First-principles data

BEEF-vdW on rev-vdW-DF2 geometries gives an ordered monolayer of the thiol C11H24OS (R-SH → RS* + ½ H2, R = 11-hydroxyundecyl) on adsorbate-free NiAl(110) (remark: not checked against measurements; a small difference, which magnifies errors) a reaction energy per added molecule (on going from 3.46 to 4.33 per nm², negative if favourable) of -1.3 eV.

optB88-vdW on rev-vdW-DF2 geometries gives an ordered monolayer of the phosphonic acid C12H27O3P (R-PO(OH)2 → RPO3H* + ½ H2, R = dodecyl) on bare Al(111) (remark: not checked against measurements; a thicker slab binds a little more weakly; a small difference, which magnifies errors) a reaction energy per added molecule (on going from 3.63 to 4.15 per nm², negative if favourable) of -3.7 eV and a reaction energy per added molecule (on going from 4.15 to 4.84 per nm², negative if favourable) of -3.7 eV.

BEEF-vdW on rev-vdW-DF2 geometries predicts that an ordered monolayer of the phosphonic acid C12H27O3P (R-PO(OH)2 → RPO3H* + H*, R = dodecyl, H* on a surface anion) on pristine α-Al₂O₃(1-102) (remark: not checked against measurements; a small difference, which magnifies errors; at one density or more, protons moved, so the layer isn't quite the equation's product) has a reaction energy per added molecule (on going from 2.74 to 4.11 per nm², negative if favourable) of -3.9 eV.

r²SCAN+rVV10 on rev-vdW-DF2 geometries gives an ordered monolayer of the phosphonic acid C8H19O3P (R-PO(OH)2 → RPO3* + H2, R = octyl) on Ag(111) (clean surface) (remark: not checked against measurements; a small difference, which magnifies errors) a reaction energy per added molecule (on going from 3.47 to 3.97 per nm², negative if favourable) of 0.6 eV and a reaction energy per added molecule (on going from 3.97 to 4.63 per nm², negative if favourable) of -0.1 eV.

BEEF-vdW on rev-vdW-DF2 geometries gives an ordered monolayer of the phosphonic acid C10H6F17O3P (R-PO(OH)2 → RPO3H* + H*, R = 1H,1H,2H,2H-perfluorodecyl, H* on a surface anion) on bare MgO(100) (remark: not checked against measurements; a small difference, which magnifies errors; at one density or more, protons moved, so the layer isn't quite the equation's product; at one density or more, the molecules pull a cation off the surface, and may etch it) a reaction energy per added molecule (on going from 3.25 to 3.79 per nm², negative if favourable) of -4.5 eV.

r²SCAN+rVV10 on rev-vdW-DF2 geometries predicts that an ordered monolayer of the thiol C6H6S (R-SH → RS* + H*, R = phenyl, H* on a surface anion) on bare tetragonal SrTiO3(001), TiO2-ended (remark: not checked against measurements; a small difference, which magnifies errors) has a reaction energy per added molecule (on going from 2.20 to 3.30 per nm², negative if favourable) of -1.3 eV.

optB88-vdW on rev-vdW-DF2 geometries gives an ordered monolayer of the thiol C4H10S (R-SH → RS* + ½ H2, R = butyl) on bare ZrN(100) (remark: not checked against measurements; a small difference, which magnifies errors) a reaction energy per added molecule (on going from 3.18 to 3.82 per nm², negative if favourable) of -2.4 eV and a reaction energy per added molecule (on going from 3.82 to 4.77 per nm², negative if favourable) of -2.4 eV.

rev-vdW-DF2 predicts that an ordered monolayer of the carboxylic acid C3H6O2 (R-COOH → RCOO* + ½ H2, R = ethyl) on W(110) (clean surface) (remark: not checked against measurements; a small difference, which magnifies errors; at one density or more, a carboxylate has bent over, and binds through its carbon too) has a reaction energy per added molecule (on going from 3.54 to 4.04 per nm², negative if favourable) of -1.7 eV.